With ωB97X-D3(BJ), we obtain for gaseous HfCl3(NHtBu) (name: (tert-butylamido)trichlorohafnium) a shortest Hf-Cl distance (center to ligand) of 2.332 Å, a longest Hf-Cl distance (center to ligand) of 2.349 Å, a Hf-N distance of 1.990 Å, a Cl-Hf-Cl angle of 110 degrees, a smallest Cl-Hf-N angle of 104 degrees and a largest Cl-Hf-N angle of 111 degrees.